DFT results

According to MACE-MPA-0 (machine-learned potential), Ni2CuAl (P4/mmm) has an arithmetic mean of the Voigt and Reuss shear moduli of 83.69 GPa, a Young's modulus (Voigt–Reuss–Hill average) of 215.8 GPa, an elastic modulus C11 of 245.7 GPa, an elastic modulus C12 of 103.7 GPa, an elastic modulus C13 of 152.3 GPa and an elastic modulus C33 of 232.7 GPa.

According to r2SCAN meta-GGA, trigonal In5Tl3S4 (P3m1) has an atomic volume of 27.9 Å³/atom.

At the DFT-LDA level, orthorhombic Ag2BeI2Br2 (Fmm2) (remark: doubtful: it includes the strain energy of another functional's geometry) shows an alloy formation enthalpy from the I-42m parent compounds BeAg2I4 and BeAg2Br4 of -2.616 meV per atom.

According to HSE03, monoclinic WTaGe2 (Pm) (remark: without LO-TO splitting) has a maximum zone-center phonon frequency (no LO-TO splitting) of 274 cm-1.

At the SevenNet-l3i5+D3(BJ) (machine-learned potential) level, monoclinic SnMgN2 (Cm) shows an incompressibility of 118 GPa.

At the DFT (PBEsol) level, Ru2PtNi (Cmmm) (+2.4% biaxial strain in the (100) plane) shows a dimensionless electron–phonon coupling λ_el-ph of 0.654 and an electronic MFP λ_e (T = 300 K) of 3.073 nm.

According to r2SCAN meta-GGA, tetragonal Zn2CdCa2Te5 (I-4m2) has an atomic volume of 35.6 Å³/atom.

According to HSEsol, cubic RhMoTaTi (F-43m) has a computed band gap of 0.00 eV.